First-principles data

1. PtRhY2 (space group Fm-3m): r²SCAN ⟨q_Bader⟩(Y) 1.69 e, ⟨q_Bader⟩(Rh) -1.51 e, ⟨q_Bader⟩(Pt) -1.87 e
2. VHfB4 (space group Immm): r²SCAN CIELAB lightness L* 76, color coordinate a* 2, b* 5, C*ab 5
3. RuSc2La (space group P4/mmm): r²SCAN CIELAB lightness L* 80, color coordinate a* -1, b* 8, C*ab 8
4. Bi2PuO6 (space group Immm): r²SCAN total DOS at the Fermi energy calculated with SOC 0.23 per eV per atom